| formula | symmetry | theory | bulk modulus [GPa] |
|---|---|---|---|
| Tl2S | P31m | r²SCAN | 15 |
| V3O4 | P1 | r²SCAN+U | 150 |
| TlGa15As16 | I-43m | r²SCAN | 70 |
| Cu2MgSiSe4 | I-42m | GGA-PBEsol | 68 |
| B2TeO6 | P-3 | r²SCAN | 40 |
| NaHf2N3 | P63/mmc | r²SCAN | 146 |
| Ir3Ge2 | P-3m1 | r²SCAN | 227 |
| BiB2AsO6 | P1 | r²SCAN | 50 |